Computed values

HSE06//r²SCAN+rVV10 predicts that the removal of one surface atom as SiCl(g) on partially Cl-substituted Si(100)-(2×1):H (one H per dimer atom, 3.4 H nm⁻² exchanged for Cl) (surface unit cell of 1.18 nm²) (remark: not checked against measurements; an upper bound) has an E_rem, lowest value among the sites found, any ligands sourced from the surface of 6.12 eV.
r²SCAN+rVV10 predicts that the removal of one surface atom as Al(g) on Al(111) surface carrying 29.0 adsorbed oxygen atoms per nm², with no termination before adsorption (surface unit cell of 0.83 nm²) (remark: not checked against measurements; a rebuilt layer, which a real surface needn't reach; an upper bound) has an E_rem, lowest value among the sites found, any ligands sourced from the surface of 3.87 eV.
r²SCAN+rVV10 predicts that the removal of one surface atom as CuBr(g) on Cu(111) surface carrying 9.1 adsorbed bromine atoms per nm², with no termination before adsorption (surface unit cell of 0.66 nm²) (remark: not checked against measurements; a rebuilt layer, which a real surface needn't reach; an upper bound) has an E_rem, lowest value among the sites found, any ligands sourced from the surface of 2.01 eV.
rev-vdW-DF2//r²SCAN+rVV10 predicts that the removal of one surface atom as SiCl(g) on 2×1-reconstructed Si0.5Ge0.5(100) surface, one H per dimer atom, after 4.9 H per square nanometre are replaced by Cl (surface unit cell of 1.23 nm²) (remark: not checked against measurements; an upper bound; one random arrangement of the alloy) has an E_rem, lowest value among the sites found, any ligands sourced from the surface of 4.97 eV.